Simulation summary

formula & system & method & largest ∠Cl–Nb–Cl [degrees] \\
\hline
gaseous NbCl5(C2H4) & name: pentachloro(ethylene)niobium & ωB97X-D3(BJ) & 169 \\